{"formula": "non-crystalline (HfO2)0.717(BaO)0.196(Al2O3)0.087", "xc": "r²SCAN+rVV10", "remark": "a learned potential made the glass", "electronic dielectric constant": 3.84, "static dielectric constant": 17.0}